Calculated properties

Formula  System  Theory  Remark  Result
substitutional hydrogen on an oxygen site, H_O, in amorphous indium gallium zinc oxide (In:Ga:Zn = 5:1:6)  average over sites  DD-PBE0  a learned potential made the glass; not checked against measurements  reaction energy per H of filling the vacancy from H2 gas (negative if favourable) (charge 0 when empty and +1 when filled, Fermi level at the conduction band minimum) -0.16 eV
an O vacancy holding one H in amorphous In-Sn oxide (In:Sn = 5:1)  mean over sites  DFT-r2SCAN  a learned potential made the glass; not checked against measurements  reaction energy per H of filling the vacancy from H2 gas (negative if favourable) (charge 0 when empty and +1 when filled, Fermi level at the conduction band minimum) -1.02 eV; reaction energy per H of filling the vacancy from H2 gas (negative if favourable) (charge +2 when empty and +1 when filled, Fermi level at the conduction band minimum) 0.50 eV
O vacancy holding one H in amorphous In-W oxide (In:W = 5:1)  average over sites  DFT-r2SCAN  a learned potential made the glass; not checked against measurements; only 6 of 12 sites gave a value  reaction energy per H of filling the vacancy from H2 gas (negative if favourable) (charge +2 when empty and +1 when filled, Fermi level at the conduction band minimum) -0.34 eV
O vacancy holding one H in amorphous In-Y oxide (In:Y = 5:1)  average over sites  DD-PBE0  a learned potential made the glass; not checked against measurements  reaction energy per H of filling the vacancy from H2 gas (negative if favourable) (charge 0 when empty and +1 when filled, Fermi level at the conduction band minimum) -0.09 eV; reaction energy per H of filling the vacancy from H2 gas (negative if favourable) (charge +2 when empty and +1 when filled, Fermi level at the conduction band minimum) -0.42 eV